With r2SCAN with HSE06 band edges, we obtain for the Te_Ag defect in Ag2TeS3 (space group Cc) (Wyckoff 4a (0.0, 0.28, 0.46), at the chemical potential limit that most favors the defect) (remark: further charges may be stable) a defect formation energy with EF halfway between the VBM and CBM of 1.24 eV.

With DFT (r2SCAN), we obtain for the nickel monophosphide (100) surface (space group Cmc2_1) (NiP-terminated, with Ni beneath and, on the other side, Ni-terminated, with P beneath) a mean specific surface energy of 0.94 J/m² and a mean tensile surface stress averaged over in-plane directions of 0.3 N/m.

Calculations on the V_Mg defect in Ba2MgBiSb (space group Cmc2_1) (in the growth environment that most promotes this defect) with r2SCAN+rVV10 with HSE06 band edges yield a defect formation energy with EF halfway between the VBM and CBM of 1.25 eV.

With DFT (r2SCAN), we obtain for the Mn3Al5 (114) surface (space group I4/mmm) (Mn3Al5-terminated, with Mn3Al5 beneath) a scalar surface stress ½ Tr f (positive if tensile) of 1.5 N/m.

Calculations on Hg on Cs's site in CsLiHgS2 (space group Cmme) with r2SCAN+rVV10 with HSE06 band edges yield a charge-state transition level (+/-) referenced to the VBM of 1.10 eV and a charge-state transition level (+/-) under the CBM of 2.39 eV.

With r2SCAN with HSE06 band edges, we obtain for N on C's site in Mg2B24C (space group P-4n2) (in the growth that favours it most) a defect formation energy with EF halfway between the VBM and CBM of 1.28 eV.

With DFT (r2SCAN), we obtain for the Zn4P6N12Te (100) surface (space group I-43m) (terminated by half a layer of P, with 2 Zn beneath, from the bulk band edges) an ionization potential of 6.53 eV.

Calculations on the HfNiGe (101) surface (space group Pnma) (Ge-terminated, with Hf beneath) with DFT (r2SCAN) yield a scalar surface stress ½ Tr f (positive if tensile) of 1.6 N/m.

Calculations on Ti3MnFe2 (space group P4/mmm) with DFT (r2SCAN) yield a formation energy from the elements of -0.19 eV/atom.

Calculations on the stibnite antimony trisulfide (101) surface (space group Pnma) (S-terminated, with S beneath) with r2SCAN+rVV10 yield a surface formation energy of 0.29 J/m².

Calculations on the (01-1) surface of Cs2Ni(NO3)4 (space group P-1) (ending in O over O and 2 Cs, from the bulk band edges) with r2SCAN+U yield an ionization potential of 6.01 eV.

With DFT (r2SCAN), we obtain for the ScNiSi (100) surface (space group Pnma) (Sc-terminated, with Ni beneath) a vacuum work function of 2.69 eV.